{"compound": "AuBi2", "system": "thin (111)-oriented layer, around 8 angstroms thick, outermost bismuth swapped out for silver", "method": "RPBE", "work function [eV]": 4.34}
{"compound": "BiRuO3", "space_group": "R3c", "system": "neutral Bi-on-Ru antisite, 30-atom cell, from the pure elements", "method": "PET-OMAD-S (machine-learned potential)", "formation energy [eV]": 0.44}
{"compound": "B1 LaAs", "system": "(110) surface, d_slab = 15.3 Å", "method": "r²SCAN", "surface energy [J/m²]": 1.22}
{"compound": "CsMgCl3", "space_group": "P63/mmc", "system": "Br substitutional on Cl (BrCl), 1/18 substitution", "method": "r²SCAN", "lattice constant a [Å]": 7.315, "lattice constant c [Å]": 6.182, "mean distance from the doped site to its 2 nearest neighbours [Å]": 2.665, "change in volume per atom [%]": 1.078}
{"compound": "Hg3Zn3Se3Te2S", "space_group": "P31m", "system": "Al substitutional on Zn (AlZn), 1/9 substitution", "method": "r²SCAN", "substitution energy [eV]": 0.47}
{"compound": "NiGa2S4", "space_group": "P-3m1", "system": "2D slab, 1-layer slab", "method": "vdW-DF-cx", "remark": "doubtful: the smearing may have much effect on the result", "magnetic moment [μB per atom]": 0.21}
{"compound": "CdZnO2", "space_group": "R3m", "system": "(11-20) surface, 8.4 Å film", "method": "PBE+D3(BJ)", "ionization energy [eV]": 5.50}
{"compound": "WZ GaAs", "system": "(10-10) surface, d_slab = 13.7 Å", "method": "revPBE+D3(BJ)", "remark": "doubtful: it includes the strain energy of another functional's geometry", "surface energy [J/m²]": 0.85, "experimental value": "GaAs (zinc-blende, F-43m): surface energy = 0.86 J/m² ((110) face)"}
{"compound": "AlSb", "system": "thin (100)-oriented layer, around 14 angstroms thick, outermost antimony swapped out for phosphorus", "method": "PW91", "remark": "doubtful", "density of states within about 0.2 eV of the Fermi level [states/eV per atom]": 0.548}
{"compound": "InAlPSb", "space_group": "P3m1", "system": "Cd substitutional on In (CdIn), 1/9 substitution", "method": "PET-MAD-S 1.6 (machine-learned potential)", "substitution energy [eV]": 0.18}
{"compound": "Ba2LaNbO6", "space_group": "C2/m", "system": "(010) surface, 9.2 Å film", "method": "PBE", "electron affinity [eV]": 2.91}
{"compound": "α-Ta", "system": "(110) surface, d_slab = 9.4 Å", "method": "PBE", "mean distance to the nearest neighbour [Å]": 2.784, "distance between the film's outermost nuclei [Å]": 6.815, "shortest distance between two atoms [Å]": 2.784}
{"compound": "Ta2NbC3", "space_group": "P-3m1", "system": "neutral C self-interstitial (C_{i}), 24-atom supercell", "method": "r²SCAN", "density of states within about 0.4 eV of the Fermi level [states/eV per atom]": 0.305}
{"compound": "HfVO4", "space_group": "P21/c", "method": "PET-OMat-S (machine-learned potential)", "elastic Debye temperature [K]": 555.0}
{"compound": "umangite (Cu3Se2)", "system": "(100) surface, d_slab = 6.2 Å", "method": "PBEsol", "surface energy [J/m²]": 1.15}
{"compound": "Li3PS2Se2", "space_group": "P-421m", "system": "(100) surface, d_slab = 6.2 Å", "method": "r²SCAN", "computed band gap [eV]": 2.80}
{"compound": "MgZnHf2O6", "space_group": "R3", "method": "PW91", "electron effective mass [electron masses]": 0.47}
{"compound": "RbAu", "space_group": "Pm-3m", "system": "Zn substituting for Au, 1 in 16", "method": "PET-OMat-S+D3(BJ) (machine-learned potential)", "substitution energy [eV]": 0.89}
{"compound": "RhCuAl2", "space_group": "P4/mmm", "method": "PBEsol", "density of states within about 0.4 eV of the Fermi level [states/eV per atom]": 0.315}
{"compound": "BiSbSe3", "space_group": "R3m", "system": "sheet, 2 layers", "method": "PET-OMat-S+D3(BJ) (machine-learned potential)", "cleavage energy [J/m²]": 0.38}
{"compound": "LaSc2GaO6", "space_group": "R3", "method": "PBEsol", "elastic constant C33 [GPa]": 223.5, "elastic constant C44 [GPa]": 66.57, "highest zone-centre vibration of the computed cell [cm⁻¹]": 664.5, "Poisson's ratio (Hill average)": 0.313, "longitudinal speed of sound in a polycrystal [km/s]": 6.830, "transverse speed of sound in a polycrystal [km/s]": 3.565}
{"compound": "In3TeSeS", "space_group": "P3m1", "method": "PBEsol", "formation energy [eV per atom]": -0.37}
{"compound": "GeSn3O8", "space_group": "P2/m", "method": "HSE06@PBE", "computed band gap [eV]": 2.73}
{"compound": "CoWP", "space_group": "Pnma", "system": "(001) surface, d_slab = 10.0 Å", "method": "PBEsol", "work function [eV]": 4.41}